H2O/porous graphene (one molecule, free-standing sheet, fused two-ring C10 unit removed, 8 rim atoms with one H each) by RPBE-D3(0) on r2SCAN+rVV10 geometries (remark: r2SCAN+rVV10 missed its lab check on the few such cases measured; partly strain, at r2SCAN+rVV10's lattice constant; only a gas that has settled in a well meets a barrier) → energy of the penetration transition state with respect to the free gas -0.138 eV
H2O/porous h-BN (one molecule, free-standing monolayer, one six-atom ring removed, one H on each of the 6 pore-edge atoms) by RPBE-D3(0) on r2SCAN+rVV10 geometries (remark: r2SCAN+rVV10 missed its lab check on the few such cases measured; partly strain, at r2SCAN+rVV10's lattice constant) → energy of the penetration transition state with respect to the free gas 0.58 eV, permeation barrier from the physisorbed state 0.82 eV